First-principles data

Task: estimate the WC result for tetragonal Ta₂NbSi₂ [No. 127] (remark: doubtful: it includes the strain energy of another functional's geometry).
Answer: E_mix (ref. Nb₃Si₂ and Ta₃Si₂, both P4/mbm) 15.98 meV per atom